DFT results

r²SCAN gives tetragonal Pt₄MoNb₅W₆ [I-42m] a DOS within ~0.4 eV of E_F of 0.952 states/eV per atom.
optB88-vdW predicts that NbSnSe4 [C2/m] has an E_form of -0.53 eV/atom.
LDA predicts that the (100) surface of orthorhombic ordered NiGe₀.₂₅Si₀.₇₅ [Pmn2₁] (t_film = 8.3 Å) (remark: doubtful: it includes the strain energy of another functional's geometry) has a surface energy σ of 2.13 J m⁻².
GGA-PBEsol predicts that the (11-20) surface of rhombohedral AlCoTi₂ [R3m] (t_film = 4.3 Å) has a DOS within ~0.2 eV of E_F of 1.235 states/eV per atom, a degree of spin polarisation around E_F of -1.71 % and a largest single-site spin moment (m_max) of 0.587 Bohr magnetons.
GGA-PBEsol predicts that a neutral missing W atom (Va_W) (site 1 of 3) in orthorhombic W₃VSe₈ [Pmm2] (supercell of 24 atoms) has a DOS within ~0.4 eV of E_F of 0.355 states/eV per atom.
vdW-DF2 predicts that a neutral Zn vacancy (next to 3 S and 1 Te) in Zn3S2Te [Imm2] (30-atom cell, from the pure elements) (remark: doubtful: it includes the strain energy of another functional's geometry) has a formation enthalpy of 2.24 eV.
HSE gives Mg3Al2Se6 [R3] a calculated largest gap near E_F of 3.142 eV and a calculated electronic gap between occupied and empty levels of 3.142 eV.
HSE12 predicts that the (101) surface of tetragonal Sn₄Au₅ [I4/m] (t_film = 11.3 Å) has a vacuum work function of 4.46 eV.
r²SCAN+D3(BJ)-ATM predicts that a P-for-N substitution (PN) (next to 3 Sc and 3 Ti) in triclinic Ti₂Sc₂N₃ [P-1] (on 1 of 15 sublattice sites) has a DOS within ~0.4 eV of E_F of 0.396 states/eV per atom.
HSE gives the (100) surface of orthorhombic GaAuNi₂ [Pmma] (t_film = 8.9 Å) (remark: doubtful: it includes the strain energy of another functional's geometry) a surface energy σ of 1.58 J m⁻².
r²SCAN predicts that cubic InAgPdHf [F-43m] has a DOS within ~0.4 eV of E_F of 0.372 states/eV per atom.
r²SCAN+D3(BJ) predicts that a sheet of Ga4Se3S [C2/m] (2 layers) has a calculated smallest valence-to-conduction band gap at the same k-point of 2.127 eV.